First-principles data

Within GFN1-xTB (tight binding), CoNiSi4 [P4/mmm] (1 + 1 superlattice) is found to have a volume of 14 Å³/atom.